Simulation summary

Compound  System  Functional  Result
gaseous AlHFCl⁻  doublet, anion of: chlorofluorohydridoaluminium  ωB97X-D3(BJ)  Hirshfeld spin population ρ<sub>spin</sub>(F) 0.04; Hirshfeld spin population ρ<sub>spin</sub>(Cl) 0.07
gaseous SiFClBrI⁺  doublet, cation of: bromochlorofluoroiodosilane  ωB97X-D3(BJ)  Hirshfeld spin population ρ<sub>spin</sub>(F) 0.00; Hirshfeld spin population ρ<sub>spin</sub>(Cl) 0.00; Hirshfeld spin population ρ<sub>spin</sub>(Br) 0.27; Hirshfeld spin population ρ<sub>spin</sub>(I) 0.73